Ti4C2O (space group C2/m); HSE06 (remark: doubtful: it includes the strain energy of another functional's geometry); ΔHf -1.40 eV/atom
Co₃Ru₂, thin (100)-oriented layer, ~11 Å thick ({211} of the parent cubic lattice); PBEsol (remark: doubtful); lattice parameter a 2.553 Å; b lattice parameter 6.173 Å; average distance from each atom to its closest neighbor 2.458 Å; vertical distance between the top and bottom atoms 9.965 Å
Pd4Zn2GaSn (space group P4/mmm), neutral Pd vacancy, 32-atom cell; r²SCAN+SOC; DOS near EF (about ±0.4 eV) 0.346 states/eV per atom
Sc₂AsSb (11-20) surface (space group No. 166), 3.9 Å thick film; HSEsol; theoretical Eg (direct) 1.496 eV
Pd₈Pt₃Mg₂ (space group No. 2), neutral vacant Pd site (VPd) (next to 2 Mg, 8 Pd and 2 Pt), 26-atom simulation cell; r2SCAN; DOS near EF (about ±0.4 eV) 0.972 states/eV per atom
orthorhombic perovskite NbKO₃, C at the O position (CO) (6-fold site), substituted fraction x = 1/18; r2SCAN; total magnetic moment per cell 2 μB
Zn₄BeS₅ (11-20) surface (space group No. 160), 5.6 Å thick film; r2SCAN; IP 6.36 eV
Ru₂SrBaO₆ (space group No. 121), Sb at the Ru position (SbRu), substituted fraction x = 1/6; r²SCAN+D3(BJ); DOS near EF (about ±0.4 eV) 0.258 states/eV per atom; spin polarization near the Fermi level -70.91 %; total magnetic moment per cell 9.004 μB; largest atomic spin magnetic moment 1.205 μB
Pt₆Y₂P (space group No. 166); PET-OMAD-S (machine-learned potential); G_VRH 67.11 GPa; VRH Young's modulus 179.6 GPa; elastic constant C11 287.8 GPa; elastic constant C12 132.4 GPa; elastic constant C13 139.1 GPa; elastic constant C33 269.3 GPa
Rh6NiAl5 (space group Cmmm), (010) surface, 6.3 Å film; SevenNet-l3i5 (machine-learned potential); surface energy σ 1.87 J/m^2
RuRh5Pd2 (space group I4/mmm), neutral Pd vacancy, 32-atom cell; PBEsol; DOS near EF (about ±0.4 eV) 1.296 states/eV per atom
V4MoIr5 (space group P4/mmm), (101) surface, 10.8 Å film; PBEsol; work function 4.51 eV